Q: What does PBEsol give for the (100) intermetallic FeCo4Ni8 surface in No. 12 (11.7-Å-thick slab)?
A: The density of states within about 0.2 eV of the Fermi level is 1.190 states/eV per atom, the spin polarisation near the Fermi level is -75.81 % and the largest spin moment on one atom is 2.658 μB.

Q: What does r2SCAN+SOC give for the (100) intermetallic MoPd7 surface in No. 139 (9.7-Å-thick slab)?
A: The density of states within about 0.2 eV of the Fermi level is 0.932 states/eV per atom.

Task: estimate the LDA result for intermetallic Co4Zn in No. 87.
Answer: density of states within about 0.2 eV of the Fermi level 1.291 states/eV per atom, spin polarisation near the Fermi level -66.44 % and largest spin moment on one atom 1.476 μB

Task: estimate the r2SCAN result for a (010) film of tantalum platinum silicide (TaPt2Si3) (thickness ≈ 9 Å, indices referred to the ordered cell, V substituted for the outermost Ta).
Answer: density of states within about 0.2 eV of the Fermi level 0.473 states/eV per atom